PBEsol+SOC predicts that CuGeF6 (space group P-1, triclinic) has a net spin moment of 0.12 μB per atom.
vdW-DF3-opt2 predicts that Zn4SeS3 (space group P-43m) has a calculated band gap of 1.67 eV.
DFT (LDA) predicts that AgCuBr6 (space group R-3, rhombohedral) (remark: without LO-TO splitting) has a top zone-centre optical mode of 210 cm-1.
vdW-DF-cx predicts that CuAu-ordered CuAlSe2 (+1.6% strain along [110], no Poisson relaxation) has a calculated band gap of 1.02 eV. As measured, unstrained CuAlSe2 (chalcopyrite, I-42d) has a band gap of 2.71 eV.